Calculated properties

Calculations on CoFeMn2Y2Ge4 (C222) with r²SCAN yield a crystallographic density D_x of 6.723 g/cm³, a mean nearest-neighbor separation of 2.584 Å, a cell parameter a of 5.616 Å, a b of 10.87 Å, a length of lattice vector c of 5.610 Å and a mean separation ⟨d⟩ between iron and its 4 closest neighbors of 2.483 Å.

Calculations on WPbBaO6 (P312) with HISS yield a calculated band gap E_g of 3.29 eV.

With r²SCAN, we obtain for Ga2AuZr (P4/mmm) a crystallographic density D_x of 10.17 g/cm³, a mean nearest-neighbor separation of 2.888 Å, a cell parameter a of 4.194 Å, a length of lattice vector c of 3.971 Å and an average Ga-site bond length (12 nearest neighbors) of 2.914 Å.

Calculations on KLaAg2I6 (R3) with r²SCAN yield a lowest q = 0 optical phonon frequency ν_opt (minus sign if imaginary) of 22.90 cm⁻¹, an average high-frequency dielectric constant of 4.337, a n_avg (long-wavelength limit, mean over directions) of 2.083 and a birefringence (n_e − n_o) of -0.003.

Calculations on ZrV4W (F-43m) with optB88-vdW yield an electronic DOS in a window of about ±0.2 eV centered on the Fermi energy of 1.463 states/eV per atom.

Calculations on CuNiLa2 (Amm2) with SCAN+rVV10 yield a ΔE_f of -0.24 eV atom⁻¹.

Calculations on Ir2Si3 (P-3m1) (on the lattice of Co2Si3) with PBEsol yield a ρλ along the c-axis of 18.97 10⁻¹⁶ Ω m².

With HSE12, we obtain for Au5Sr (P6/mmm) (constrained to the SrPt5 lattice) an electronic DOS in a window of about ±0.2 eV centered on the Fermi energy of 0.286 states/eV per atom.

With PBEsol, we obtain for Ga5PN2Sb2 (R3m) an electronic DOS in a window of about ±0.2 eV centered on the Fermi energy of 0.292 states/eV per atom.

With PET-OMat-S (machine-learned potential), we obtain for CuHg2GaS4 (I-42m) a lowest q = 0 optical phonon frequency ν_opt (minus sign if imaginary) of 38.17 cm⁻¹.

With r²SCAN+rVV10, we obtain for NbTlOBr4 (C2) (under +5.4% shear between [010] and [100]) (remark: without LO-TO splitting) an ω_max(Γ) of 697 cm⁻¹.

With HSE06, we obtain for RhIr2Fe (I-4m2) a lowest q = 0 optical phonon frequency ν_opt (minus sign if imaginary) of 137.1 cm⁻¹.

With MS-PBEl, we obtain for RbCsO2 (Imm2) a hole effective mass (harmonic mean over directions) of 2.508 m0.

With PET-OMat-S (machine-learned potential), we obtain for ZrTaRu2 (P4/mmm) a ΔE_f of -0.47 eV atom⁻¹.

With r²SCAN, we obtain for HfSr2Se4 (I4/mmm) (constrained to the Ba2HfSe4 lattice) a lowest q = 0 optical phonon frequency ν_opt (minus sign if imaginary) of -41.35 cm⁻¹.

With HSE06, we obtain for Ca3SrGe2O8 (Pm) (constrained to the SrCa3Sn2O8 lattice) a lowest q = 0 optical phonon frequency ν_opt (minus sign if imaginary) of -197.6 cm⁻¹.